Crystal & Symmetry & Case & Theory & Remark & Result \\
\hline
HfO$_2$ & Pca2$_1$, #29 & yttrium-for-hafnium substitution complexed with a tantalum-for-hafnium substitution (YHf–TaHf) & HSE06 & some electrons of Ta_Hf–Y_Hf(-5) may be the host's own; Ta_Hf–Y_Hf(-5) may not be converged & net spin moment (charge -5) 1 μB \\
MgSnN2 & I-42d & N on Sn's site & r²SCAN with HSE06 band edges & - & emission width at 300 K (hole capture at charge 0) 0.43 eV \\
alpha-SnO & P4/nmm, #129 & yttrium-for-tin substitution complexed with a potassium-for-tin substitution (YSn–KSn) & r2SCAN & - & binding energy (positive if they attract) (K_Sn(-1) + Y_Sn(+1) → K_Sn–Y_Sn(0)) 0.27 eV \\
CsCl-type CaPd & Pm-3m & (100) surface, ending in half a plane of Ca over Pd & r2SCAN & - & tensile surface stress averaged over directions -1.3 N/m \\
Zn$_2$Si$_2$AsP$_3$ & C2, #5 & hydrogen interstitial defect ($\mathrm{H_{i}}$) & HSE06 & - & transition level above valence band (+1/-1) 1.16 eV; transition level below conduction band (+1/-1) 0.74 eV \\
HfZr$_4$TiSi$_4$(100) surface & P4/m, #83 & Hf termination above Si and, on the other side, Si termination above Zr, Zr, Si and Ti & r2SCAN & - & mean surface energy 2.20 J/m²; mean tensile surface stress averaged over directions 1.7 N/m \\
Ga$_5$As$_3$Se$_3$ & Pmm2, #25 & vacancy on the arsenic sublattice (VAs), site 2g at 0 0.17 0.76 & r²SCAN+rVV10 with HSE06 band edges & further charges may be stable & transition level above valence band (+1/-1) 0.48 eV; transition level below conduction band (+1/-1) 0.99 eV; transition level above valence band (-1/-2) 1.25 eV; transition level below conduction band (-1/-2) 0.22 eV; transition level above valence band (-2/-3) 1.37 eV; transition level below conduction band (-2/-3) 0.10 eV \\
RhSbS(100) surface & P2$_1$3, #198 & SbS termination above Rh, from the bulk band edges & r2SCAN & - & ionization energy 5.42 eV \\
Cu$_2$Cr$_3$GeS$_8$(10$\bar{1}$1) surface & R$\bar{3}$m, #166 & half a layer of Cr termination above Cu & r2SCAN & - & moment within spheres of topmost atoms (Cr) 2.90 μB \\
Y$_2$Cr$_2$Si$_2$C & C2/m, #12 & - & r2SCAN & - & volume 16.7 Å³/atom \\
Cu$_3$Si(001) surface & I4/mmm, #139 & 2 Cu termination above CuSi and, on the other side, CuSi termination above 2 Cu & r2SCAN & - & mean surface energy 1.63 J/m²; mean tensile surface stress averaged over directions 1.0 N/m \\
Zn$_2$SnO$_4$ & Cmmm, #65 & interstitial oxygen ($\mathrm{O_{i}}$) & r²SCAN with HSE06 band edges & further charges may be stable & transition level above valence band (0/-2) 2.26 eV; transition level below conduction band (0/-2) 0.23 eV \\